ZrTa5 (Cmmm, #65) was studied in r2SCAN, where its bare Drude plasma energy equals 6.75 eV, its minimum Drude plasma frequency over polarization directions equals 6.13 eV, its ħω of the lowest plasmon equals 20.68 eV, its negative of the ratio of the real to the imaginary part of the permittivity at 633 nm equals 0.99, its solar absorptance αs (opaque) equals 31 % and its fraction of daylight transmitted by a 10-nm-thick film equals 48 %.
Sc3RhIn3Si2 (P-62m, #189) was studied in r2SCAN, where its bare Drude plasma energy equals 2.81 eV, its ħω of the lowest plasmon equals 14.14 eV, its solar absorptance αs (opaque) equals 50 %, its fraction of daylight transmitted by a 10-nm-thick film equals 22 %, its width of the hyperbolic region equals 0.00 eV and its average imaginary part of the interband relative permittivity (800–2500 nm) equals 17.
Within r2SCAN, Ta2Pd6Pt (C2/m, #12) is found to have a bare Drude plasma energy of 3.41 eV, a minimum Drude plasma frequency over polarization directions of 2.94 eV, a ħω of the lowest plasmon of 9.61 eV, a solar absorptance αs (opaque) of 41 %, a fraction of daylight transmitted by a 10-nm-thick film of 18 % and a width of the hyperbolic region of 0.00 eV.
La2MgCu4Zn3 (P-4m2, #115) was studied in r2SCAN, where its bare Drude plasma energy equals 4.50 eV, its minimum Drude plasma frequency over polarization directions equals 3.93 eV, its ħω of the lowest plasmon equals 11.85 eV, its negative of the ratio of the real to the imaginary part of the permittivity at 633 nm equals 0.95, its solar absorptance αs (opaque) equals 28 % and its fraction of daylight transmitted by a 10-nm-thick film equals 35 %.
CaAgGe2 (P2_1/m, #11) was studied in r2SCAN, where its bare Drude plasma energy equals 3.88 eV, its minimum Drude plasma frequency over polarization directions equals 3.41 eV, its ħω of the lowest plasmon equals 13.47 eV, its solar absorptance αs (opaque) equals 51 %, its fraction of daylight transmitted by a 10-nm-thick film equals 29 % and its width of the hyperbolic region equals 0.00 eV.
Within r2SCAN+rVV10, CoRh2Te6 (C2/m, #12) is found to have a bare Drude plasma energy of 4.49 eV, a minimum Drude plasma frequency over polarization directions of 3.53 eV, a ħω of the lowest plasmon of 19.02 eV, a solar absorptance αs (opaque) of 42 %, a fraction of daylight transmitted by a 10-nm-thick film of 22 % and a width of the hyperbolic region of 0.00 eV.
Within r2SCAN, Ba3Mg4Au4 (I-43m) is found to have a bare Drude plasma energy of 3.59 eV, a ħω of the lowest plasmon of 7.93 eV, a negative of the ratio of the real to the imaginary part of the permittivity at 633 nm of 0.79, a solar absorptance αs (opaque) of 34 %, a fraction of daylight transmitted by a 10-nm-thick film of 39 % and an average imaginary part of the interband relative permittivity (800–2500 nm) of 34.
Sc4NiRu2In (R-3m, #166) was studied in r2SCAN, where its bare Drude plasma energy equals 3.87 eV, its minimum Drude plasma frequency over polarization directions equals 3.66 eV, its ħω of the lowest plasmon equals 13.53 eV, its solar absorptance αs (opaque) equals 43 %, its fraction of daylight transmitted by a 10-nm-thick film equals 36 % and its width of the hyperbolic region equals 0.00 eV.
Within r2SCAN, Sr2Pd3Ga4Si (P-4m2, #115) is found to have a bare Drude plasma energy of 4.53 eV, a minimum Drude plasma frequency over polarization directions of 2.22 eV, a ħω of the lowest plasmon of 12.64 eV, a negative of the ratio of the real to the imaginary part of the permittivity at 633 nm of 0.54, a solar absorptance αs (opaque) of 33 % and a fraction of daylight transmitted by a 10-nm-thick film of 29 %.
PdAgAu2 (P4/mmm) was studied in r2SCAN, where its bare Drude plasma energy equals 6.95 eV, its minimum Drude plasma frequency over polarization directions equals 6.48 eV, its negative of the ratio of the real to the imaginary part of the permittivity at 633 nm equals 0.68, its solar absorptance αs (opaque) equals 31 %, its fraction of daylight transmitted by a 10-nm-thick film equals 32 % and its width of the hyperbolic region equals 0.00 eV.
Within r2SCAN, Ti5FeZn4 (P4/mmm, #123) is found to have a bare Drude plasma energy of 2.93 eV, a minimum Drude plasma frequency over polarization directions of 1.35 eV, a ħω of the lowest plasmon of 14.83 eV, a solar absorptance αs (opaque) of 45 %, a fraction of daylight transmitted by a 10-nm-thick film of 23 % and a width of the hyperbolic region of 0.00 eV.
BaScV2O8 (P-3m1, #164) was studied in r2SCAN, where its bare Drude plasma energy equals 1.10 eV, its minimum Drude plasma frequency over polarization directions equals 0.81 eV, its ħω of the lowest plasmon equals 0.96 eV, its width Δ(ħω) of the transparency band above the plasmon equals 3.22 eV, its solar absorptance αs (opaque) equals 86 % and its fraction of daylight transmitted by a 10-nm-thick film equals 95 %.
Within r2SCAN, Ti10BSb6 (P-31m, #162) is found to have a bare Drude plasma energy of 2.19 eV, a minimum Drude plasma frequency over polarization directions of 1.72 eV, a ħω of the lowest plasmon of 17.89 eV, a solar absorptance αs (opaque) of 47 %, a fraction of daylight transmitted by a 10-nm-thick film of 26 % and a width of the hyperbolic region of 0.00 eV.
HfTaRu2 (P4/mmm) was studied in r2SCAN, where its bare Drude plasma energy equals 5.02 eV, its ħω of the lowest plasmon equals 15.85 eV, its solar absorptance αs (opaque) equals 46 %, its fraction of daylight transmitted by a 10-nm-thick film equals 21 %, its width of the hyperbolic region equals 0.00 eV and its average imaginary part of the interband relative permittivity (800–2500 nm) equals 28.
Within r2SCAN, Ca3Ga3Ge2 (Cmcm, #63) is found to have a bare Drude plasma energy of 2.96 eV, a minimum Drude plasma frequency over polarization directions of 1.74 eV, a ħω of the lowest plasmon of 13.20 eV, a solar absorptance αs (opaque) of 52 %, a fraction of daylight transmitted by a 10-nm-thick film of 24 % and a width of the hyperbolic region of 0.23 eV.
YNiSn2 (Immm, #71) was studied in r2SCAN, where its bare Drude plasma energy equals 3.81 eV, its minimum Drude plasma frequency over polarization directions equals 2.80 eV, its ħω of the lowest plasmon equals 14.50 eV, its solar absorptance αs (opaque) equals 46 %, its fraction of daylight transmitted by a 10-nm-thick film equals 23 % and its width of the hyperbolic region equals 0.00 eV.
Au4GaBi (C2/m, #12) was studied in r2SCAN, where its bare Drude plasma energy equals 4.04 eV, its minimum Drude plasma frequency over polarization directions equals 3.45 eV, its ħω of the lowest plasmon equals 10.32 eV, its negative of the ratio of the real to the imaginary part of the permittivity at 633 nm equals 0.57, its solar absorptance αs (opaque) equals 31 % and its fraction of daylight transmitted by a 10-nm-thick film equals 19 %.
AgIr5S8 (F-43m, #216) was studied in r2SCAN, where its bare Drude plasma energy equals 1.23 eV, its ħω of the lowest plasmon equals 21.97 eV, its solar absorptance αs (opaque) equals 61 %, its fraction of daylight transmitted by a 10-nm-thick film equals 39 % and its average imaginary part of the interband relative permittivity (800–2500 nm) equals 19.
Within r2SCAN, V4Ru5Pd (P4/mmm, #123) is found to have a bare Drude plasma energy of 3.87 eV, a minimum Drude plasma frequency over polarization directions of 2.14 eV, a ħω of the lowest plasmon of 10.68 eV, a solar absorptance αs (opaque) of 34 %, a fraction of daylight transmitted by a 10-nm-thick film of 10 % and a width of the hyperbolic region of 0.00 eV.
Pd2Pt3Zn3 (Immm, #71) was studied in r2SCAN, where its bare Drude plasma energy equals 4.45 eV, its minimum Drude plasma frequency over polarization directions equals 3.82 eV, its negative of the ratio of the real to the imaginary part of the permittivity at 633 nm equals 0.27, its solar absorptance αs (opaque) equals 34 %, its fraction of daylight transmitted by a 10-nm-thick film equals 18 % and its width of the hyperbolic region equals 0.00 eV.
LiLa2Ge4Si2 (Cmmm, #65) was studied in r2SCAN, where its bare Drude plasma energy equals 4.36 eV, its minimum Drude plasma frequency over polarization directions equals 1.93 eV, its ħω of the lowest plasmon equals 14.69 eV, its negative of the ratio of the real to the imaginary part of the permittivity at 633 nm equals 0.32, its solar absorptance αs (opaque) equals 37 % and its fraction of daylight transmitted by a 10-nm-thick film equals 30 %.
La4YCu5 (P4/mmm, #123) was studied in r2SCAN, where its bare Drude plasma energy equals 4.90 eV, its minimum Drude plasma frequency over polarization directions equals 4.16 eV, its ħω of the lowest plasmon equals 11.52 eV, its negative of the ratio of the real to the imaginary part of the permittivity at 633 nm equals 0.15, its solar absorptance αs (opaque) equals 41 % and its fraction of daylight transmitted by a 10-nm-thick film equals 32 %.
La3Ga8Al3 (Immm, #71) was studied in r2SCAN, where its bare Drude plasma energy equals 3.88 eV, its minimum Drude plasma frequency over polarization directions equals 3.47 eV, its ħω of the lowest plasmon equals 13.71 eV, its negative of the ratio of the real to the imaginary part of the permittivity at 633 nm equals 0.33, its solar absorptance αs (opaque) equals 32 % and its fraction of daylight transmitted by a 10-nm-thick film equals 16 %.
Within r2SCAN, Zn3GaAl (C2/m, #12) is found to have a bare Drude plasma energy of 6.99 eV, a minimum Drude plasma frequency over polarization directions of 6.77 eV, a ħω of the lowest plasmon of 13.46 eV, a negative of the ratio of the real to the imaginary part of the permittivity at 633 nm of 1.1, a solar absorptance αs (opaque) of 17 % and a fraction of daylight transmitted by a 10-nm-thick film of 9 %.